Q: What does RPBE on r2SCAN geometries give for the recoil ejection of F from the surface of a-HfO₂ with OH at 6.7 per nm², then fluorine-substituted (F for OH, 3.3 per nm²) (PKA: F with 2 F–Hf bonds to the surface, depth from topmost atom: 1.93 Å, direction: outward normal, cell: 1.19 nm², temperature: 0 K) (remark: not checked against measurements; a learned potential made the glass)?
A: The frozen-atom removal energy (to take neutral F far away with every atom frozen) is 7.05 eV.